Simulation summary

Task: estimate the scalar-relativistic r2SCAN result for a pair of neutral Kr and Rb atoms in vacuum (in the lowest electronic state located).
Answer: energy of the HOMO with the atoms 0.7 Å apart -3.29 eV, energy of the HOMO with the atoms 0.8 Å apart -2.71 eV, energy of the HOMO with the atoms 0.9 Å apart -2.18 eV, energy of the HOMO with the atoms 1 Å apart -2.99 eV, energy of the HOMO with the atoms 1.1 Å apart -3.07 eV and energy of the HOMO with the atoms 1.2 Å apart -2.42 eV